Calculated properties

Ga2 Os5 Si6 (I4₁22) by r²SCAN+rVV10 -> crystallographic density Dx 11.47 g/cm3, signed distance to the hull of all other phases (positive above) 63 meV per atom, E_coh 6.34 eV/atom
ZnIn2TiO6 (R3) by HSE06 -> calculated E_gap 4.17 eV
Lu2Hf2O7 (Cm), (010) surface by r²SCAN -> surface formation energy 1.50 J/m^2
Bi12 O28 Re1 Rh1 Ta2 (P1) by HSE06 -> calculated E_gap 1.95 eV
Ac1 Bi12 O36 Sc11 (P1) by r²SCAN -> crystallographic density Dx 7.53 g/cm3
Ba8 O24 Ta4 Zr3 (R3̄m) by r²SCAN -> magnetic moment 0.00 μ_B/atom
Cd4 Cu15 Mg6 O30 Sb5 (P1̄) by HSE06 -> calculated E_gap 1.83 eV
Ba1 Ge1 Mg3 N4 (P1̄) by r²SCAN -> magnetic moment 0.00 μ_B/atom